Simulation summary

Crystal & Case & Functional & Result \\
\hline
α-AlF3(11-20) & top Al atom (originally bonded to 5 F) carrying 1 Me2amd (the surface has 1 F fewer; Me2amd = N,N'-dimethylacetamidinate), 1.39 nm² cell & r2SCAN+rVV10 & Bader net atomic charge (NAC) of Al 2.62 e; total Bader charge of the ligands -0.75 e; distance the Al atom is displaced outwards 0.03 angstrom; bond length from the Al atom to its nearest bonded surface atom 1.77 angstrom; residual coordination number of the Al atom to the surface 4 \\
gaseous In(allyl)2⁻ & singlet, anion of: bis(allyl)indium & ωB97X-D3(BJ) & Hirshfeld atomic charge of In 0.01 e; Hirshfeld charge on each allyl ligand -0.51 e \\